First-principles data

1. Ge4S3Se [P-1, no. 2], germanium-site palladium, ordered alloy, 2i site coordinated by 2 S and 1 Se, mean distance 2.48 Å: HSE06 hybrid DFT emission width at 300 K (hole capture at charge -2) 0.32 eV
2. Ta (elemental tantalum) [P42/mnm, no. 136], carbon hopping between interstitial positions: r²SCAN+rVV10 on rescaled r²SCAN geometries (remark: the same calculation in r2SCAN missed its lab check on diffusivities) migration barrier for diffusion in three dimensions (without zero-point energy) 1.08 eV, migration barrier for diffusion in three dimensions (with zero-point energy from r2SCAN) 1.06 eV
3. alpha-aluminium oxide, oxygen-site carbon complexed with oxygen-site fluorine, in the q = -3 charge state: r2SCAN meta-GGA (remark: such values missed their lab check, which had only other elements) initial-state Al 2p binding-energy shift from the perfect crystal (one atom 3.6 Å from the defect's centre) -1.52 eV
4. Al3Sc (scandium trialuminide) [Pm-3m, no. 221], L1_2 structure, at 8 GPa hydrostatic pressure, uniaxial tension along [100], other stresses relaxed, stress and strain measured from the pressurized state: r2SCAN meta-GGA (remark: past the first instability in r2SCAN) transverse strain (perpendicular to the load and to [010], at 32.5% tensile strain) -4.4 %, transverse strain (perpendicular to the load and to [010], at 35% tensile strain) -4.8 %, transverse strain (perpendicular to the load and to [010], at 37.5% tensile strain) -5.0 %, transverse strain (perpendicular to the load and to [010], at 40% tensile strain) -5.2 %, transverse strain (perpendicular to the load and to [010], at 42.5% tensile strain) -5.4 %, transverse strain (perpendicular to the load and to [010], at 45% tensile strain) -5.5 %
5. adsorbate-free Mo(110), band of the C-H stretch of CH bonded to two C and two Mo (4 modes per cell) at the reacting site before the step C5H5* + H* → CpH (earlier: CpH dissociates at a bond to H), in-plane cell area of 1.1 nm²: GGA-PBEsol (remark: such values missed their lab check in r2SCAN+rVV10) harmonic wavenumber (intensity-weighted mean) 3047 cm-1
6. w-aluminium nitride, aluminum-site titanium complexed with aluminum-site zirconium, charge -1, spin 1/2, about Cs symmetry, nucleus: Ti with 4 N at 2.01 to 2.09 Å, part of the defect, 2.66 Å from the atom with the most spin: r²SCAN on HSE06 geometries (remark: the ground state is unsure) net spin on the atom (in its Voronoi cell) 0.200 electrons
7. rhombohedral lanthanum aluminum oxide, oxygen-site nitrogen complexed with a missing lanthanum atom, charge +1, C1 symmetry, local vibrational mode: the highest of 2 found about its light atoms: r2SCAN meta-GGA (remark: its lab check passed, but had no case like this) isotope shift of the harmonic wavenumber (¹⁵N in place of ¹⁴N at the defect's N) -20.8 cm-1
8. an S vacancy near the interface of amorphous Al2O3 on monolayer MoS2, 1.5 Å into the monolayer MoS2 from interface 1, at a site bonded to 3 Mo: HISS (remark: one site in one model; shallow levels aren't counted; a broken-symmetry spin state) stable charge with the Fermi level at the VBM of monolayer MoS2 1 e, stable charge with the Fermi level at the CBM of monolayer MoS2 -2 e
9. gaseous MnCp(C2H4)(CO)2⁻, doublet, in loosely held pieces, anion of: dicarbonyl(cyclopentadienyl)(ethylene)manganese: ωB97X-D3(BJ) Hirshfeld charge on the Mn atom -0.03 e, Hirshfeld spin population on the Mn atom 1.29
10. Ir(hfac)(CO)2* → Ir(CF3C(O)CC(CF3)O)(CO)2* + H* on Ir(211) with 7.7 O atoms nm⁻² preadsorbed, 1.82 nm² cell, hfac: hexafluoroacetylacetonate: rev-vdW-DF2 (remark: this method missed its lab check on clean surfaces' barriers; the barrier may be far too high, as the path may not begin at the reactant's lowest pose) activation barrier from the adsorbed reactant 2.75 eV, energy of the transition state relative to the gas-phase reactant 1.35 eV
11. HfZrO4 (hafnium zirconate) [Pc, no. 7], oxygen-site fluorine complexed with hafnium-site magnesium, polar orthorhombic phase, Hf and Zr in alternate (001) planes, charge 0, spin 1/2, on the O site with 1 Hf and 2 Zr at a mean 2.11 Å, about C1 symmetry, nucleus: F with 2 Zr at 2.11 to 2.25 Å and 1 Mg at 2.28 Å, part of the defect, 3.03 Å from the atom with the most spin: HSE06 hybrid DFT (remark: this charge is never the stable one; in a test radical the isotropic part was over 25% off the all-electron value) isotropic ¹⁹F hyperfine coupling a -1.03 MHz, axial ¹⁹F hyperfine coupling b (A∥ = a + 2b) 4.29 MHz
12. self-trapped holes (a peroxide at charge +2) in amorphous InGaZnO4 of low density (5.53 g/cm³), on atoms within a few Å of an O site at the top of the valence band, originally bonded to Ga at 1.95 Å, Zn at 1.97 Å, Zn at 2.04 Å, Zn at 2.08 Å, Fermi level at the conduction band minimum, against the perfect film: r2SCAN meta-GGA (remark: a learned potential made the glass; not checked against measurements, and a related check on crystals missed; a single hole may be bound too weakly; one site in one model; includes a lasting rearrangement of the glass; a lower form of another sort isn't counted; the holes would rather be in the valence band) formation energy (charge +1) 1.65 eV
13. amorphous In-Zn-O with In:Zn = 1:1, In atom (with a share of the trapped electrons; neighbours O at 2.11, 2.22, 2.27 and 2.34 Å; nearest metal Zn at 2.57 Å; 1.97 Å from the defect) at an O vacancy with one H 2.0 Å away (charge -1; as H on metal; the missing O was bonded to 3 In and 1 Zn; the metals nearest to the vacant site are Zn at 1.5 Å, In at 2.0 Å, In at 2.3 Å, In at 2.8 Å and In at 3.0 Å): HSE06 on r²SCAN geometries (remark: such values missed their lab check, which had only other elements; a learned potential made the glass; it may ionize in a larger cell; metals trap two of the electrons, and in HSE06 such forms are almost never as stable as charge +1) quadrupole coupling C_Q of ¹¹⁵In -427 MHz, field-gradient asymmetry η 0.62
14. reactant complex of the gas-phase reaction Ru(C2H5)Cp(CO)2 + Si(OH)2(OSiH3)2 → Ru(OSi(OH)(OSiH3)2)Cp(CO)2 + C2H6, singlet; second reactant: a molecular model of a geminal silanol; surface modeled: silica: ωB97X-D3(BJ) H-C distance (bond that the reaction forms) 2.61 Å, H-C Mayer bond order (bond that the reaction forms) 0.00
15. a Ge dangling bond (backed by two Ge and one O) near the interface of GeO2 on Ge(001), 0.9 Å into the Ge from interface 1, total charge 0, reaction: Ge• + HF → Ge-F + H: r²SCAN+rVV10 (remark: one path at one site in one model; an end point may not be fully relaxed; the path dips below its start; the path dips below its end; not checked against measurements) reaction energy (final less initial state) 1.40 eV
16. the reaction CoCp(CO)2* → Co(cyclo[CCHCHCHCH])(CO)2* + H* on Si-terminated CoSi2(111) precovered with 5.4 CH3 per nm², 1.49 nm² cell: RPBE//rev-vdW-DF2 (remark: the surface itself rearranges; the reactant is unbound in this method, so this means little) activation barrier from the adsorbed reactant 0.84 eV
17. gaseous Mo(MeCp), name: (methylcyclopentadienyl)molybdenum: binary-encounter-Bethe (BEB) theory on G0W0 levels//ωB97X-D3(BJ) (remark: not checked against measurements) total electron-impact ionization cross section at 8 eV 0.766 Å², total electron-impact ionization cross section at 10 eV 2.37 Å², total electron-impact ionization cross section at 12 eV 4.10 Å², total electron-impact ionization cross section at 15 eV 7.00 Å², total electron-impact ionization cross section at 20 eV 11.8 Å², total electron-impact ionization cross section at 30 eV 18.1 Å²
18. Ti2AlC [P63/mmc], interstitial Ga: r2SCAN meta-GGA (remark: not checked against measurements) solution energy (against bulk Ga) 0.24 eV
19. amorphous indium gallium zinc oxide with an atomic ratio of In:Ga:Zn = 3:1:1, O atom (of a hydroxyl; neighbours Ga at 1.88 Å (which has 4 O), Ga at 2.02 Å (5 O); H at 0.975 Å; 0.97 Å from the defect) at interstitial H (charge -1; as a hydroxyl; nearest metals Ga at 2.4 Å, Ga at 2.4 Å, In at 3.0 Å, In at 3.0 Å and Zn at 3.3 Å): LAK on r²SCAN geometries (remark: such values missed their lab check; a learned potential made the glass; metals trap two of the electrons, and in HSE06 such forms are almost never as stable as charge +1; includes a lasting rearrangement of the glass; the sign means little, as η is near 1) quadrupole coupling C_Q of ¹⁷O 6.49 MHz, field-gradient asymmetry η 0.97
20. beta-trisilicon tetranitride, iron interstitial, charge q = 0, 2S = 2, direction-averaged: r²SCAN + T-matrix and Boltzmann transport (remark: this method missed its lab check; leaves out scattering by the defect's spin or reorientation; may not be converged in the phonon mesh; this method makes the pure crystal's conductivity far too high; a defect's relative effect may be much too large; rough, as an atom is too loosely held to be harmonic) threshold defect concentration (lowering the lattice thermal conductivity at 300 K by 10%) 8.5e+18 cm⁻³, threshold defect concentration (lowering the lattice thermal conductivity at 300 K by 50%) 1.8e+20 cm⁻³
21. amorphous In-Ga-O with In:Ga = 2:1, Ga atom (bonded to 5 O at 1.86 to 2.09 Å), non-defective cell, melt-quench realization 6: r²SCAN with semicore states (remark: such values missed their lab check; a learned potential made the glass; the sign means little, as η is near 1) quadrupole coupling C_Q of ⁷¹Ga -11.9 MHz
22. amorphous Ga-Zn-O with Ga:Zn = 2:1, O atom (bonded to 2 Ga and 2 Zn; 2.88 Å from the defect) at interstitial H (charge -1; as a hydroxyl; nearest metals Ga at 2.2 Å, Ga at 2.2 Å, Zn at 2.4 Å, Ga at 2.9 Å and Ga at 3.1 Å): r2SCAN meta-GGA (remark: not checked against measurements; a learned potential made the glass; metals trap two of the electrons; without the cell's charged background, about 0.2 eV higher per unit of positive charge; with the core hole its sign may differ) initial-state O 1s binding-energy shift (relative to its element's mean in the defect-free film) 0.10 eV, initial-state O 1s binding-energy shift (relative to the same atom without the defect) 0.18 eV
23. bilayer of HfSSe (S-Hf-Se from the bottom) on HfS2 in AbC CaB stacking, bottom-up stacking notation, uppercase anions, strained into a commensurate 1×1 cell: r²SCAN+rVV10 (remark: not checked against measurements) energy relative to AbC AbC stacking 73.46 meV per unit cell, interlayer spacing between the facing atomic planes 3.593 Å, electrostatic potential step (vacuum above minus below) -35.7 mV
24. freestanding Hf0.5Zr0.5O2 membrane with (001) faces and 6 cation layers, derived from the polar oIII polymorph (Pca2_1), c polar axis, Hf and Zr ordered in alternate planes, 1×2 lateral cell, 2 pairs of OH⁻ (positive face) and H⁺ (negative face), 1 Zn at Hf sites plus 1 O vacancy per 53 Å² cell, dopants in the surface cation layer of the positive face: one-shot HSE06 on r²SCAN+rVV10 orbitals and geometries (remark: the same calculation in r2SCAN+rVV10 missed its lab check; the doped film is only metastable; the doped film is only metastable with the dopants in the middle; includes a rearrangement of a face with the dopants in the middle) segregation energy from the film's middle (negative if favorable) -0.620 eV per Zn
25. MgZnSe2 [P-4m2], Sc on Mg's site, an ordered alloy: DD-RSH-CAM (remark: this method missed its lab check on levels) zero phonon line (hole capture at charge 0) 3.29 eV, relaxation energy (hole capture at charge 0) 0.37 eV, mean phonon energy (hole capture at charge 0) 27 meV, lower bound on the Huang Rhys factor (hole capture at charge 0) 14.0, classical barrier to nonradiative capture (hole capture at charge 0) 5.66 eV, emission peak if radiative (hole capture at charge 0) 2.91 eV
26. OH-terminated α-cristobalite SiO2(101) bearing 4.9 single Si–OH groups per square nanometer, Al atom (bonded to 2 C and 2 Cl) of intact adsorbed [AlMe2Cl]2, at a coverage of 0.61/nm²: HSE06 ΔSCF on r²SCAN+rVV10 geometries (remark: its lab check passed, but had no case like this; partly dissociated, with a bond stretched by over 18%; its calibration, in a metal, may not carry over) core-level Al 2p3/2 binding energy (from the vacuum level of the adsorbate-free surface, calibrated to one measured line) 79.19 eV
27. Ru (elemental ruthenium) [P63/mmc, no. 194], interstitial O paired with Mg substituting for Ru, supercell with 96 lattice sites: r2SCAN meta-GGA (remark: not checked against measurements; only an order of magnitude, with no vibrational entropy) log10 of the equilibrium pairing constant (the pairs' concentration over the product of the lone atoms', all per host atom, in dilute solution at 100 °C) 15.1, log10 of the equilibrium pairing constant (the pairs' concentration over the product of the lone atoms', all per host atom, in dilute solution at 400 °C) 8.4
28. Br in place of one N atom 4.8 Å below the N-terminated ε-TaN(10-11) surface: rev-vdW-DF2 height of Br above the clean surface's top atoms -4.78 Å, displacement of Br from the lattice site 0.18 Å, distance from Br to the nearest Ta 2.31 Å, distance from Br to the nearest N 2.78 Å, Bader charge of Br -0.78 e, largest displacement of a host atom 0.41 Å
29. H-Ge(111) surface with each top Ge atom singly terminated, etch step (*Ge)SiH3 + H2O(g) → *GeH + SiH3(OH)(g) (H2O breaking the last Si-Ge back bond), simulation cell of 1.25 nm²: r²SCAN+rVV10 zero-point correction to the activation barrier (from the adsorbed state) 0.02 eV, zero-point correction to the transition-state energy (relative to the separated reactants) 0.09 eV, zero-point correction to the adsorption energy before reaction 0.07 eV, zero-point correction to the reaction energy (from the separated reactants to the separated products) -0.01 eV
30. reaction Ru(chd)(CO)3* → Ru(chd)(CO)2* + CO* on Al-terminated RuAl(100) precovered with 6.2 CH3 per nm², 1.61 nm² cell, chd: 1,3-cyclohexadiene: harmonic transition-state theory on optB88-vdW//rev-vdW-DF2 (remark: the same calculation in rev-vdW-DF2 missed its lab check on clean surfaces' barriers; may be too fast, as any rise to the separated fragments isn't counted) log10 of the forward rate constant in s⁻¹ (200 °C) -8.8, log10 of the forward rate constant in s⁻¹ (300 °C) -5.5, log10 of the forward rate constant in s⁻¹ (400 °C) -3.2, log10 of the reaction probability per collision from the gas (300 °C, if the layer doesn't block it) -16.7
31. bare Cu(100) substrate, ordered monolayer of the phosphonic acid C2H7O3P (R-PO(OH)2 → RPO3H* + ½ H2, R = ethyl): optB88-vdW on rev-vdW-DF2 geometries (remark: not checked against measurements; a small difference, which magnifies errors) reaction energy per added molecule (on going from 3.94 to 4.51 per nm², negative if favourable) -2.6 eV
32. near-interface C_O plus H in an a-Al2O3/a-InGaZnO4 stack, 1.2 angstroms inside the InGaZnO4 (amorphous) from interface 1: r2SCAN meta-GGA (remark: one site in one model; one charge is only metastable; the glass itself may hold the carrier; the passivant doesn't stay bonded at the defect; includes a wider rearrangement of the stack; the same calculation in HSE06 missed its lab check) transition level above valence band of amorphous InGaZnO4 (+3/+2) 2.37 eV, transition level above valence band of amorphous InGaZnO4 (+2/+1) 1.59 eV